DFT results

Calculations on BeHgCd2S4 (R3m) with DFT (PBEsol) (remark: doubtful) yield an average high-frequency dielectric constant of 7.085 and a polarization-averaged long-wavelength refractive index of 2.662.